First-principles data

Formula; Symmetry; Case; Functional; Remark; Diffusion activation energy at constant vacancy concentration [eV]
titanium trialuminide; I4/mmm; Ag diffusion by exchange with a vacancy, on Al's site, paired with a vacancy of Al; RPBE on r2SCAN geometries; the same calculation in r2SCAN missed its lab check; 0.79
RuAl; Pm-3m; Mn migration by the vacancy mechanism, on Al's site, paired with a vacancy of Al; RPBE on r2SCAN geometries; "the same calculation in r2SCAN missed its lab check; the vacancy wasn't relaxed in its final electronic state"; 3.76
NiAl; Pm-3m; Sn migration by the vacancy mechanism, on Al's site, paired with a vacancy of Al; RPBE on r2SCAN geometries; "the same calculation in r2SCAN missed its lab check; an upper bound"; 1.46
tantalum disilicide; P6222; Mo diffusion by exchange with a vacancy, on Ta's site, paired with a vacancy of Ta; optB86b-vdW on r2SCAN geometries; "the same calculation in r2SCAN missed its lab check; an upper bound; a lower path may be missing"; 5.38